Calculated properties

formula & system & method & remark & binding energy (positive if bound) relative to 3 separate atoms of interstitial H 4.1 Å into the amorphous SiO2 (Fermi level at the VBM of amorphous InGaZnO4) [eV] & binding energy (positive if bound) relative to 3 separate atoms of interstitial H 4.1 Å into the amorphous SiO2 (Fermi level at mid-gap of amorphous InGaZnO4) [eV] \\
\hline
Si vacancy with added 3 H near the interface of amorphous SiO$_{2}$ on amorphous InGaZnO$_{4}$ & 1.8 Å into the amorphous SiO2 from interface 1 & HSE06 & one site in one model; includes a wider rearrangement of the stack; not checked against measurements & -0.39 & 2.66 \\